Simulation summary

## gallium, thin (0001)-oriented layer, about 12 Å thick
GGA-PBEsol results
density of states within about 0.2 eV of the Fermi energy: 0.463 states/eV per atom

## InGaSeTe in R3m, two-dimensional (2D) nanosheet, 2 layers
PBE+D3(BJ) results
average distance from each atom to its closest neighbor: 2.635 Å
thickness t measured between outermost atomic centres: 13.61 Å
mean layer spacing: 8.380 Å

## L1₂-ordered AgPd3
GGA-PBE results
average volume per atom: 15.9 Å³/atom

## TiTaNi4 in F-43m, Zr substituting for Ti, 1 in 4
GGA-PBE results
a: 6.774 Å
mean dopant-site bond length (CN = 16): 2.875 Å
volume change per atom: 1.604 %